Simulation summary

The Ga–C complex (Ga_As–C_As) in zinc blende GaAs in F-43m, No. 216 (lowest formation energy configuration for each q) was studied in HSE06 (remark: the spin is unsure), where its lowest principal value of the elastic dipole (positive if it expands the crystal) (charge +1, Fermi level at the valence band top) equals -9.8 eV, its middle principal value of the elastic dipole (positive if it expands the crystal) (charge +1, Fermi level at the valence band top) equals -8.8 eV and its highest principal value of the elastic dipole (positive if it expands the crystal) (charge +1, Fermi level at the valence band top) equals -0.7 eV.